| crystal | symmetry | case | functional | remark | result |
|---|---|---|---|---|---|
| GdSn2Zn | P4/nmm | - | HSE06 | - | near-Fermi-level density of states (DOS, window half-width ≈ 0.2 eV) 0.330 states/eV per atom; spin polarisation of the electronic states near the Fermi level -9.16 %; maximum local spin moment 7.140 μ_B |
| CoNi2Te2 (0 1 0) surface | Ibam | d_slab = 20.7 Å | r²SCAN | - | near-Fermi-level density of states (DOS, window half-width ≈ 0.2 eV) 0.630 states/eV per atom |
| CaGe2LaPd4 | P-6m2 | - | r²SCAN | - | near-Fermi-level density of states (DOS, window half-width ≈ 0.2 eV) 0.544 states/eV per atom |
| ordered SrMg0.5Zn0.5 (11-20) surface | R3m | d_slab = 4.7 Å | v2-sregTM | - | near-Fermi-level density of states (DOS, window half-width ≈ 0.2 eV) 1.086 states/eV per atom |
| Hf3RhS6 (11-20) surface | R-3 | d_slab = 6.1 Å | PBEsol | - | near-Fermi-level density of states (DOS, window half-width ≈ 0.2 eV) 0.341 states/eV per atom |
| CrIr3 (3 1 1) surface | Pm-3m | d_slab = 3.4 Å | r²SCAN | doubtful | near-Fermi-level density of states (DOS, window half-width ≈ 0.2 eV) 1.059 states/eV per atom; spin polarisation of the electronic states near the Fermi level 28.51 %; maximum local spin moment 3.261 μ_B |
| CaGeZn (10-10) surface | P-62m | d_slab = 11.9 Å | HISS | - | near-Fermi-level density of states (DOS, window half-width ≈ 0.2 eV) 0.140 states/eV per atom |
| CuPt2 | - | thin (001)-oriented layer, roughly 11 Å in thickness, outermost Pt sites occupied by Al | LDA | - | near-Fermi-level density of states (DOS, window half-width ≈ 0.2 eV) 0.589 states/eV per atom |
| cobalt ditelluride (CoTe2) | C2/m | (1 1 0) face, d_slab = 10.0 Å | HSE12s | - | near-Fermi-level density of states (DOS, window half-width ≈ 0.2 eV) 0.239 states/eV per atom |
| GeS2Sc3 | P-3m1 | - | HSE12+SOC | - | near-Fermi-level density of states (DOS, window half-width ≈ 0.2 eV) 0.247 states/eV per atom |
| AuNbRu (1 0 0) surface | Cmcm | d_slab = 7.6 Å | vdW-DF | - | near-Fermi-level density of states (DOS, window half-width ≈ 0.2 eV) 0.910 states/eV per atom |
| AlCHf2 MAX phase (10-10) surface | P63/mmc | d_slab = 5.6 Å | r2SCAN+D3(BJ) | - | near-Fermi-level density of states (DOS, window half-width ≈ 0.2 eV) 0.725 states/eV per atom |
| RuRhPtAl3 | Amm2 | (010) surface, 8.3 Å film | PBEsol | - | near-Fermi-level density of states (DOS, window half-width ≈ 0.2 eV) 0.453 states/eV per atom |
| ScHfIrCu | F-43m | (110) surface, 11.4 Å film | rev-vdW-DF2 | - | near-Fermi-level density of states (DOS, window half-width ≈ 0.2 eV) 0.738 states/eV per atom |
| TaNb2W2Mo | Amm2 | (010) surface, 6.8 Å film | HSE06 | - | near-Fermi-level density of states (DOS, window half-width ≈ 0.2 eV) 0.765 states/eV per atom |
| Mg2NiSi | P63/mmc | (11-20) surface, 10.2 Å film | PBEsol | doubtful | near-Fermi-level density of states (DOS, window half-width ≈ 0.2 eV) 0.276 states/eV per atom |
| Ni8P2Sc (0 0 1) surface | C2/m | d_slab = 20.2 Å | vdW-DF-cx | - | near-Fermi-level density of states (DOS, window half-width ≈ 0.2 eV) 0.701 states/eV per atom |
| BCrW (1 0 0) surface | Immm | d_slab = 4.6 Å | HSE06 | - | near-Fermi-level density of states (DOS, window half-width ≈ 0.2 eV) 0.612 states/eV per atom |
| NiHfAs2 | - | (001) film, about 13 Å thick (on the ordered crystal's own axes) | optB86b-vdW | - | near-Fermi-level density of states (DOS, window half-width ≈ 0.2 eV) 0.574 states/eV per atom |
| C2CrTa (1 1 0) surface | P4/mmm | d_slab = 10.8 Å | v2-sregTM | - | near-Fermi-level density of states (DOS, window half-width ≈ 0.2 eV) 0.525 states/eV per atom; spin polarisation of the electronic states near the Fermi level 52.99 %; maximum local spin moment 2.345 μ_B |
| F6K2NaZn (1 1 0) surface | Fm-3m | d_slab = 5.9 Å | HSE06 | - | near-Fermi-level density of states (DOS, window half-width ≈ 0.2 eV) 0.411 states/eV per atom |
| VW2Cr3 | P4/mmm | (110) surface, 6.3 Å film | r²SCAN | - | near-Fermi-level density of states (DOS, window half-width ≈ 0.2 eV) 1.122 states/eV per atom |
| AlMg3Sc4 (1 1 0) surface | P4/mmm | d_slab = 12.3 Å | PBEsol | - | near-Fermi-level density of states (DOS, window half-width ≈ 0.2 eV) 1.259 states/eV per atom |
| Ca2CdPt2 (0 1 0) surface | Immm | d_slab = 8.7 Å | BEEF-vdW | - | near-Fermi-level density of states (DOS, window half-width ≈ 0.2 eV) 0.473 states/eV per atom |
| TiVW | P4/nmm | - | r²SCAN | - | near-Fermi-level density of states (DOS, window half-width ≈ 0.2 eV) 1.389 states/eV per atom |
| Co2La6Rh (11-20) surface | P-31m | d_slab = 10.4 Å | HISS | - | near-Fermi-level density of states (DOS, window half-width ≈ 0.2 eV) 0.751 states/eV per atom |
| GeSiTiZr | Pm | - | vdW-DF3-opt2 | - | near-Fermi-level density of states (DOS, window half-width ≈ 0.2 eV) 0.376 states/eV per atom |
| BNb2Ru6 (1 1 1) surface | Fm-3m | d_slab = 9.1 Å | HSE12 | - | near-Fermi-level density of states (DOS, window half-width ≈ 0.2 eV) 0.418 states/eV per atom |
| V3Cu2 | I4/mmm | (001) surface, 6.9 Å film | GAM | - | near-Fermi-level density of states (DOS, window half-width ≈ 0.2 eV) 1.403 states/eV per atom |
| Co2P2Zr (1 0 0) surface | I4/mmm | d_slab = 3.7 Å | PBEsol | - | near-Fermi-level density of states (DOS, window half-width ≈ 0.2 eV) 0.814 states/eV per atom; maximum local spin moment 0.000 μ_B |
| SrPd2GaSi | P4/nmm | (100) surface, 4.3 Å film | PBEsol | - | near-Fermi-level density of states (DOS, window half-width ≈ 0.2 eV) 0.440 states/eV per atom |
| PdZrWSe6 | Cm | sheet, 1 layer | r2SCAN+SOC | - | near-Fermi-level density of states (DOS, window half-width ≈ 0.2 eV) 0.269 states/eV per atom |